Simulation summary

hydroxylated α-cristobalite SiO₂(101) (single silanols, 4.9 OH/nm²), band of the O-H stretch of weakly hydrogen-bonded OH bonded to Si (the higher in wavenumber of 2 such; one mode per cell) at the reacting site after the step Mg-O-H* + HfCl4 → Mg-O-HfCl3* + HCl (earlier: MgCp2 binds at O-H and loses Cp as CpH, then H2O replaces the grafted group's Cp with OH, releasing CpH), 1.6 nm² cell; rev-vdW-DF2 (remark: the product may have lower forms); mean length of the bonds involved in the stretch 0.974 Å